Calculated properties

Compound; Symmetry; Method; Crystal density [g/cc]; Mean nearest-neighbor separation [Å]; Lattice constant a [Å]; Cell length c [Å]; Hf-site bond length averaged over the 5 nearest neighbours [Å]
HfCrN; P4/nmm, no. 129; DFT (r2SCAN); 11.45; 2.124; 3.103; 7.367; 2.223